{"compound": "AlN(101̄0) with NH₂ and H coadsorbed one per site on all first-layer Al and N atoms respectively", "system": "band of the Al-N stretch of NH2 bonded to Al (one mode per cell) at the reacting site after the step N-H* + SiMe3(NMe2) → N-SiMe3* + HNMe2, slab model with a cell area of 0.9 nm²", "method": "DFT (PBEsol)", "remark": "not checked against measurements; the product may have lower forms; rough, from few k-points", "infrared intensity (per cell, summed over both in-plane directions) [km/mol]": 19}
{"compound": "bare ruthenium (0001) substrate", "system": "band of the symmetric W-F stretch of F bonded to Ru and W (one mode per cell) at the reacting site after the step WF5* → WF4* + F* (earlier: WF6 dissociates at its bond to F), slab model with a cell area of 1.0 nm²", "method": "r²SCAN+rVV10", "remark": "not checked against measurements; the product may have lower forms", "infrared intensity (per cell, field normal to the surface) [km/mol]": 1.3}